DFT results

Compound & System & Theory & Remark & Result \\
\hline
wurtzite AlN alloyed with B at 4.17% of the cation sites & (0001) film, +1% biaxial strain, one Al$_{46}$B$_2$N$_{48}$ SQS, single-domain & r2SCAN+rVV10 & not checked against measurements & piezoelectric tensor element e33 1.67 C m⁻²; piezoelectric tensor element e31 -0.51 C m⁻²; piezoelectric tensor element e15 -0.19 C m⁻²; substrate-clamped piezoelectric coefficient (e$_{31}$,f) -1.01 C m⁻² \\
bare cubic TaN(100), distorted & Si atom (bonded to 2 C and 2 N, and to N of the surface) of intact adsorbed SiMe2(NMe2)2, coverage 0.65 per nm² & r2SCAN+rVV10 & the thin slab distorts; the surface is metastable, as it has a lower form; partly dissociated, with a bond stretched by over 18% & shortest Si-C bond distance 1.89 Å; length of the longest silicon–carbon bond 1.90 Å; Si-N bond distance 2.06 Å; length of the Si-N bond to the substrate 1.78 Å; height relative to the topmost heavy atom of the surface before adsorption 2.0 Å \\
clean Si(001)-2×1 & reaction Si3H8(g) → SiH(SiH3)2* + H* (dissociative adsorption) at the two atoms of one dimer (bare Ge and bare Ge), 2.36 nm² cell & r2SCAN+rVV10 & this method missed its lab check on barriers & transition-state energy relative to the adsorbed state 0.40 eV; transition-state energy relative to the separated reactants -0.37 eV; activation energy of the reverse reaction 1.82 eV; energetic span δE, max(E$_j$ − E$_i$) with state j after state i 0.40 eV \\
gas-phase reaction InCl2(NHEt) → InCl2(NH2) + C2H4 & - & ωB97M(2)//PBE0-D3(BJ) & not checked against measurements & ΔH(298 K) of reaction 67.3 kJ/mol \\
pristine Mo(110) & C atom (bonded to 3 H and N; one of 8 alike) of intact adsorbed Hf(NMe2)4, surface coverage 0.89 nm⁻² & PBEsol ΔSCF on r2SCAN+rVV10 geometries & not checked against measurements; the hole is probably overscreened in this small cell; a charge-transfer final state, so the main line may lie higher & C 1s XPS chemical shift vs. C bonded to 3 H and N in tetrakis(dimethylamido)hafnium vapor with the work function of the adsorbate-free surface added 0.22 eV \\
BN* → B* + N* on Co/Si-terminated CoSi(100) & - & r2SCAN+rVV10//rev-vdW-DF2 & the same calculation in rev-vdW-DF2 missed its lab check; the saddle has no imaginary mode on a rigid slab; the slab's lower magnetic state isn't used & reaction barrier measured from the adsorbed reactant 1.78 eV \\
non-polar orthorhombic (Pbcn) HfO2 with Ca on 3.12% of the cation sites, compensating vacancies on 1.56% of the O sites and uncompensated vacancies on 1.56% of the O sites & no applied stress, one SQS realization with cell contents Hf$_{31}$CaO$_{62}$ & DFT (PBEsol) & not checked against measurements & shortest lattice parameter of the pseudocubic cell 4.920 Å; median of the three pseudocubic lattice parameters 5.198 Å; longest pseudocubic lattice constant 5.692 Å \\
second intermediate in the aqueous cleavage of the Si-Ge bond of Si(SiH3)2(OH)-GeH3 (a cluster model of SiGe) by F⁻ & 3 further explicit waters, etchant at 1 mol/L, associative path; at this point: with the bond broken and a new group on the center & B3LYP-D4/C-PCM & - & Si-Ge bond distance (bond to the leaving group) 2.992 Å; interatomic distance between Si and F in the new bond 1.697 Å; entering group–reaction centre–leaving group bond angle 177 deg \\
methyl-terminated OSG (SiCOH) with Me/Si ≈ 0.67 (Si$_{27}$C$_{18}$O$_{45}$H$_{54}$ cell) & reaction Si-O + H2S → Si-SH + H-O of one molecule with one Si-O bond, for one representative 1.62 Å Si–O bond, attacked Si coordinated by 4 O, leaving O by 2 Si, Si–O–Si angle 139° & r2SCAN+rVV10 & this method missed its lab check on reaction energies; the glass is a bond-switching model & energy of reaction from the separated gas molecule and glass, negative when energetically favored 0.67 eV \\
amorphous Ga-Zn oxide (Ga:Zn = 1:2) & O atom (bonded to 2 Ga and 1 Zn; 2.01 Å from the defect) at interstitial H (charge +1; as a hydroxyl; nearest metals Zn at 2.5 Å, Zn at 2.7 Å, Zn at 2.8 Å, Ga at 2.8 Å and Ga at 3.1 Å) & HSE06 on r2SCAN geometries & such values missed their lab check; a learned potential made the glass; includes a lasting rearrangement of the glass & C_Q(¹⁷O) 4.08 MHz \\
amorphous oxide of In and Zn in the atomic ratio 1:5 & Zn atom (bonded to 4 O; 3.36 Å from the defect) at an O vacancy (charge +2; the missing O was bonded to 4 Zn; nearest metals Zn at 2.0 Å, Zn at 2.4 Å, Zn at 2.4 Å, Zn at 2.5 Å and Zn at 3.2 Å) & HSE06 on r2SCAN geometries & such values missed their lab check; a learned potential made the glass; includes a lasting rearrangement of the glass & QCC C_Q for Zn-67 26.0 MHz \\
oxygen-deficient Al-doped rutile TiO$_2$ (2 Ti-site Al and 1 O vacancy in 16 f.u.) & lowest arrangement found, (101) film strained 50% of the way to the lattice of RuO2, space group P1 & HSE06 on r2SCAN+rVV10 geometries & not checked against measurements; the rutile cell can't hold a distortion that may lower it; for one orientation of the dopants & theoretical band gap 3.52 eV \\